DD-r2SCAN run on AlN, Y-for-Al substitution complexed with the Al vacancy, in its lowest form at each charge (remark: not checked against measurements) finished: relaxation volume ΔV_rel of the -1 charge state, Fermi energy at the valence band edge = 15.0 Å^3, defect relaxation volume in charge state -1 at EF = E_CBM = 8.0 Å^3, dE_f/dε_∥ ((001) biaxial strain, tension positive, charge state -1, EF = E_VBM) = -595 meV/%, rate of change of the formation energy with uniaxial-stress tensile strain along [100], q = -1, Fermi energy at the valence band edge, lowest value over orientations = -219 meV/%, maximum strain derivative of the defect formation energy over orientations, uniaxial tension along [100], charge state -1, Fermi level at the VBM = -197 meV/%
r2SCAN meta-GGA run on CaF2 (space group #225), La-for-Ca substitution, in its lowest form at each charge (remark: not checked against measurements) finished: relaxation volume of the defect with charge 0 = 13.3 Å^3
HSE06 hybrid DFT run on beta-SiC, B-for-C substitution complexed with a N-for-C substitution, in its lowest form at each charge (remark: not checked against measurements) finished: relaxation volume of the defect with charge 0 = 2.2 Å^3, lower bound over defect orientations of the formation energy change per unit tensile biaxial strain in the (001) plane, defect charge 0 = -46 meV/%, maximum dE_f/dε over defect orientations for biaxial tensile strain in the (001) plane, charge state 0 = -36 meV/%, strain derivative of the defect formation energy for uniaxial stress along [110] (tensile strain positive), charge state 0, minimum over defect orientations = -25 meV/%, rate of change of the formation energy with uniaxial-stress tensile strain along [110], q = 0, highest value over orientations = -18 meV/%
HSE06 hybrid DFT run on InGaZnO4 (space group #10), Zn on the Ga site complexed with Zn on the Ga site, with its cations ordered, in its lowest form at each charge (remark: not checked against measurements) finished: relaxation volume of the defect with charge 0 = 7.9 Å^3